First-principles data

low-density amorphous structure of InGaZnO4 at 4.75 grams per cubic centimetre, Zn atom (bonded to 5 O; to 4 O without the defect; 2.60 Å from the defect) at interstitial H (charge -1; as a hydroxyl; nearest metals Zn at 2.6 Å, Zn at 2.6 Å, In at 2.7 Å, Ga at 2.8 Å and Ga at 3.1 Å) | LAK on r2SCAN geometries (remark: such values missed their lab check; a learned potential made the glass; metals trap two of the electrons, and in HSE06 such forms are almost never as stable as charge +1) | quadrupole coupling C_Q of ⁶⁷Zn 22.1 MHz